First-principles data

compound; system; functional; result
reaction Ta(N(CH3)2)4(NH2)* → Ta(HN(CH3)2)(N(CH3)2)3(NH)* on N-terminated ε-TaN(10-11); -; rev-vdW-DF2; "N–H distance in the transition state, breaking bond 1.23 Å; TS N···H distance (bond formation) 1.40 Å; modulus of the imaginary harmonic frequency of the transition structure on a rigid slab 1123 cm-1; net Bader charge of the adsorbate at the transition state -0.30 e; ΔZPE‡ (forward) -0.14 eV"
decomposition of chemisorbed or physisorbed Ti(NH₃)F₃ to surface-bound Ti(NH₂)F₃ and H on N/Ti-terminated TiN(100); -; rev-vdW-DF2; "N–H distance in the transition state, breaking bond 1.37 Å; modulus of the imaginary harmonic frequency of the transition structure on a rigid slab 1416 cm-1; net Bader charge of the adsorbate at the transition state -0.44 e; ΔZPE‡ (forward) -0.13 eV"
splitting of surface-bound Mo(NH)F into surface-bound MoNF and one hydrogen adatom on the (001) face of beta-Mo₂N terminated by molybdenum and nitrogen; -; rev-vdW-DF2; "N–H distance in the transition state, breaking bond 1.50 Å; modulus of the imaginary harmonic frequency of the transition structure on a rigid slab 1317 cm-1; net Bader charge of the adsorbate at the transition state -0.88 e; ΔZPE‡ (forward) -0.16 eV"
Mo(110) surface reaction step N(CH₃)₂(s) + N₂H₄(s) → HN(CH₃)₂(s) + NH₂NH(s), with (s) denoting an adsorbed surface species; -; rev-vdW-DF2; "N–H distance in the transition state, breaking bond 1.22 Å; TS N···H distance (bond formation) 1.38 Å; modulus of the imaginary harmonic frequency of the transition structure on a rigid slab 823 cm-1; net Bader charge of the adsorbate at the transition state -0.53 e; ΔZPE‡ (forward) -0.11 eV"
decomposition of chemisorbed or physisorbed Hf(NH₂)Cl₃ to surface-bound Hf(NH)Cl₃ and H on Hf/N-terminated HfN(100); -; rev-vdW-DF2; "N–H distance in the transition state, breaking bond 1.48 Å; modulus of the imaginary harmonic frequency of the transition structure on a rigid slab 1368 cm-1; net Bader charge of the adsorbate at the transition state -1.22 e; ΔZPE‡ (forward) -0.19 eV"
conversion of adsorbed NH₃ and adsorbed oxygen into adsorbed NH₂ and adsorbed OH on Ru(10-15); -; rev-vdW-DF2; "N–H distance in the transition state, breaking bond 1.45 Å; TS H···O distance (bond formation) 1.12 Å; modulus of the imaginary harmonic frequency of the transition structure on a rigid slab 604 cm-1; net Bader charge of the adsorbate at the transition state -0.72 e; ΔZPE‡ (forward) -0.15 eV"
transfer of one hydrogen atom from NH₃* to the surface, leaving NH₂*, on Ir(111) initially covered with 1.9 EtCp groups/nm²; 1.61 nm² of surface per periodic cell; rev-vdW-DF2; "N–H distance in the transition state, breaking bond 1.62 Å; modulus of the imaginary harmonic frequency of the transition structure on a rigid slab 727 cm-1; net Bader charge of the adsorbate at the transition state -0.16 e; ΔZPE‡ (forward) -0.22 eV"
reaction HiPr-amd* → iPr-amd* + H* on Co(0001); HiPr-amd: N,N'-diisopropylacetamidine, iPr-amd: N,N'-diisopropylacetamidinate; rev-vdW-DF2; "N–H distance in the transition state, breaking bond 1.38 Å; modulus of the imaginary harmonic frequency of the transition structure on a rigid slab 1165 cm-1; net Bader charge of the adsorbate at the transition state -0.31 e; ΔZPE‡ (forward) -0.19 eV"